DFT results

amorphous SiO₂ film surface with an areal OH density of 4.1/nm², reaction O-[C3H9Si]* + AlMe2(OiPr) → O-AlMe(OiPr)* + [C3H9Si]Me (AlMe2(OiPr) = isopropoxodimethylaluminium) at a full inhibitor layer of (dimethylamino)trimethylsilane (bound by SiMe3(NMe2) + H* → SiC3H9* + C2H7N; 2.8 per nm²), 1.45 nm² cell, gas at 10 Pa
functional: transition-state theory on ωB97M-V//r2SCAN+rVV10
remark: not checked against measurements; one patch of a glass that a learned potential made; the slab has a lower form; with estimated vibrations
log10 of the rate constant from the adsorbed state in s⁻¹ at 250 °C: -6.2

the gas-phase dissociation ZrF4(NCMe) → ZrF4 + MeCN, NCMe: acetonitrile
functional: B2GP-PLYP-D3(BJ)//ωB97X-D3(BJ)
remark: not checked against measurements
bond dissociation energy D_0: 0.81 eV

2H-AlN, oxygen dopant on a nitrogen site next to a vacant nitrogen site (O(N)–Va(N)), charge +1, spin 1/2, about Cs symmetry, nucleus: Al with 3 N at 1.88 to 1.92 Å, 2.92 Å from the atom with the most spin
functional: DD-PBE0 on HSE06 geometries
remark: the isotropic part lacks core polarization
²⁷Al isotropic hyperfine coupling constant: 32.7 MHz
²⁷Al dipolar hyperfine coupling b (A∥ = a_iso + 2b): 8.39 MHz

cleavage of chlorine from surface-bound SiBrCl₃, with SiBrCl₂ and Cl both staying adsorbed, on NbSi₂(101̄2) terminated by silicon
functional: harmonic transition-state theory on RPBE//rev-vdW-DF2
log10 of the site-normalized backward rate constant in s⁻¹ at unit coverages, 300 °C: -0.2
log10 γ at 300 °C, γ = reaction probability per gas-surface collision: -12.9

formation of [Ru(HO₂)₂(H₂O)₄]⁺ from [Ru(HO₂)(H₂O)₅]²⁺ and HO₂⁻ with release of H₂O in aqueous solution, ligand, in any protonation state: peroxide
functional: r2SCAN-D4/SMD//B3LYP-D4 with no outer waters
remark: the same calculation in ωB97M-V/SMD missed its lab check; the method's mean absolute error on like measurements is 8.8 log units
binding constant expressed as log10 K at 25 °C: 26.1

Ru [#194], Al solute atom at the (0001) surface, unreconstructed, with the A step (close-packed, with a square microfacet), on the vicinal (01-19) surface with terraces 10.5 Å wide on average, between A and B steps in turn, one Al per 8.1 Å of step, with Al in place of a top-layer Ru atom in the terrace's middle
functional: DFT-PBEsol
remark: converged only to about 0.04 eV
work function change relative to the clean surface: -0.02 eV

a-InGaZnO₄:O_i, at a site where it rests at charge 0 as a peroxide ion, with O bonded to In at 2.24 Å, In at 2.25 Å, In at 2.30 Å, and O bonded to Ga at 2.09 Å, Ga at 2.32 Å, Fermi level at the conduction band minimum, against ½O2
functional: DD-PBE0
remark: a learned potential made the glass; not checked against measurements, and a related check on crystals missed; one site in one model
formation energy in charge state 0: 1.15 eV
formation energy in charge state -2: -1.81 eV

the gas-phase dissociative electron attachment e⁻ + LaCl3(SMe2) → LaCl2(SMe2) + Cl⁻
functional: B2GP-PLYP-D3(BJ)//ωB97X-D3(BJ)
remark: not checked against measurements
thermochemical threshold Eth(0 K): 2.11 eV

freestanding (100)-oriented tetragonal HfO₂ (P42/nmc) thin film with a thickness of 8 cation layers, indexed on a 3.6 × 3.6 × 5.2 Å cell, with 1 HF taken up on each face per 37 Å² cell
functional: r2SCAN+rVV10
remark: not checked against measurements; it may have no barrier to the lower form; only metastable
ECN of cation layer 1 from each surface, averaged over the two sides: 5.8
ECN of cation layer 2 from each surface, averaged over the two sides: 6.95
ECN of cation layer 3 from each surface, averaged over the two sides: 6.55
ECN of cation layer 4 from each surface, averaged over the two sides: 6.65

one Mo atom on free-standing monolayer h-BN with a single B vacancy, at 2% biaxial tension
functional: rev-vdW-DF2 on r2SCAN+rVV10 geometries
remark: not checked against measurements; leaving the opening costs more
cross-layer diffusion barrier starting at the landing site: 1.68 eV

aqueous cleavage of the Si-O bond of SiF3-OPO(OH)2 (a cluster model of phosphosilicate glass) by water (helped by H3PO4), 3 further explicit waters, etchant at 1 mol/L, associative path
functional: ωB97M-V/SMD//B3LYP-D4
remark: this method missed its lab check
Gibbs free energy of the reactant complex relative to the separated reactants at 25 °C: 1.3 kJ/mol
Gibbs free energy of the first transition state (Si-O bond formation) relative to the separated reactants at 25 °C: 4.1 kJ/mol
relative free energy ΔG of the adduct IM1 at 25 °C (separated reactants taken as zero): -17.6 kJ/mol
Gibbs energy ΔG of transition state 2 (transfer of hydrogen) relative to the infinitely separated reactants at 25 °C: -2.9 kJ/mol
ΔG of the second intermediate vs. separated reactants (adduct, 25 °C): -29.2 kJ/mol
ΔG‡ for Si-O bond cleavage via TS3 measured from the separated reactants at 25 °C: -4.8 kJ/mol

amorphous phase of In-Ga-Zn-O with 2:2:1 cation stoichiometry, In atom (bonded to 5 O at 2.04 to 2.43 Å), defect-free, quenched sample 5
functional: DFT-r2SCAN
remark: such values missed their lab check, which had only other elements; a learned potential made the glass; the sign means little, as η is near 1
¹¹⁵In nuclear quadrupole coupling constant (C_Q): 231 MHz
electric field gradient asymmetry parameter: 0.97

bare TiN(100), Si atom (bonded to 3 H and Si, and to N of the surface) of intact adsorbed Si2H6, coverage 0.86 per nm²
functional: PBEsol ΔSCF on r2SCAN+rVV10 geometries
remark: not checked against measurements
Si 2p3/2 core-level shift relative to Si bonded to 3 H and one Si in gas-phase Si₂H₆ after adding the work function of the adsorbate-free surface: -2.43 eV

bulk LaCl3 [P63/m], etch reaction LaCl3(s) + Hhfac(g) → LaCl2(hfac)(g) + HCl(g)
functional: HSE06-D3(BJ)//r2SCAN+rVV10
remark: only r2SCAN+rVV10 has a lab check's verdict
overall reaction energy per atom removed: 3.09 eV

first transition state in the aqueous cleavage of the Si-N bond of Si(NHSiH3)2(OH)-NHSiH3 (a cluster model of silicon nitride) by NH2OH (by its O), 3 further explicit waters, etchant at 1 mol/L, associative path; at this point: Si-O forms
functional: B3LYP-D4/C-PCM
Si–N(leaving group) distance: 1.746 Å
magnitude of the imaginary frequency ν‡: 106 cm⁻¹
length of the forming Si–O bond: 2.417 Å
bond angle between the attacking and departing groups: 82 °

gaseous Si2H5, name: disilanyl radical
functional: B2GP-PLYP-D3(BJ)//ωB97X-D3(BJ)
adiabatic ionization potential: 7.55 eV

α-Al₂O₃ (0001) (hydroxylated, bridging OH: 15.3 nm⁻²), Hf atom (in C3H9HfO3; bonded to 3 O, and to 3 O of the surface) of the adsorbed product of the step O-H* + Hf(OMe)4 → O-Hf(OMe)3* + MeOH, coverage 0.73 per nm²
functional: PBEsol ΔSCF on r2SCAN+rVV10 geometries
remark: its lab check passed, but had no case like this; its calibration, in a metal, may not carry over; the product may have lower forms; less sure for a transition metal in a compound
Hf 4f7/2 XPS binding energy referred to the vacuum level of the surface before adsorption and calibrated to a single measured peak: 19.57 eV

LaYO₃ with the perovskite structure, stress-free, space group Pnma
functional: r2SCAN+rVV10
remark: not checked against measurements
effective co-ordination number of yttrium: 6
Δr_max(Y) from the ideal site: 0.00 Å
Δr_max(O) from the ideal site: 0.84 Å

C segregated at the Σ7 (321)[1̄11] symmetric tilt grain boundary in fcc Ir, one solute atom per 0.83 nm²
functional: DFT-r2SCAN
remark: this method missed its lab check
solute trapping energy at the most stable trap site relative to an interstitial site in bulk Ir, negative if trapped: -1.45 eV

displacement of 3 H₂O from [Hg(H₂O)₆]²⁺(aq) by C₃H₃N₂⁻(aq) to form [Hg(C₃H₄N₂)(OH)(H₂O)₂]⁺(aq), ligand, in any protonation state: pyrazole
functional: ωB97M-V/SMD//B3LYP-D4 with 12 explicit outer waters
remark: this method missed its lab check; the method's mean absolute error on like measurements is 1.8 log units; a structure keeps a stray imaginary mode
binding constant expressed as log10 K at 25 °C: 13.8
standard free energy of reaction (ΔG°_r, 25 °C): -78.7 kJ/mol

the gas-phase reaction [MgMe2]2 → 2 MgMe2
functional: a collision-limit estimate on ωB97M(2)//PBE0-D3(BJ)
remark: not checked against measurements
upper-limit estimate of log10(k∞ / s⁻¹) at T = 200 °C: 5.7
upper-limit estimate of log10(k∞ / s⁻¹) at T = 300 °C: 7.5
upper-limit estimate of log10(k∞ / s⁻¹) at T = 400 °C: 8.9

polar orthorhombic (Pca21) ZrO₂ with In on 6.25% of the cation sites and compensating vacancies on 1.56% of the O sites, (001) film at -2% biaxial strain, one quasi-random Zr30In2O63 cell, single domain, axis 1 the long one and 3 along the polarization as counted from fluorite
functional: DFT-r2SCAN
remark: not checked against measurements
C44: 84 GPa
C55: 86 GPa
C66: 125 GPa

oxygen interstitial (O_i) in a-In-Ga-Zn-O with In:Ga:Zn = 3:1:1, at a site where it rests at charge 0 as a peroxide ion, with O bonded to Ga at 1.95 Å, Zn at 2.14 Å, In at 2.30 Å, and O bonded to Zn at 2.09 Å, In at 2.26 Å, In at 2.43 Å, Fermi level at the conduction band minimum, against ½O2
functional: DFT-r2SCAN
remark: a learned potential made the glass; not checked against measurements, and a related check on crystals missed; a single hole may be bound too weakly; one site in one model; includes a lasting rearrangement of the glass
formation energy in charge state -1: 0.48 eV

zinc-blende SiGe [F-43m], P on Si's site next to interstitial H, an ordered alloy, charge 0, C3v symmetry, local vibrational mode: the highest of 2, mainly a stretch of P-H
functional: DFT-r2SCAN
remark: may depend on the cell's size and k-points; rough, as the stretch pulls hard on its neighbours
harmonic frequency: 1775 cm⁻¹
harmonic frequency with the defect's H replaced by D: 1269 cm⁻¹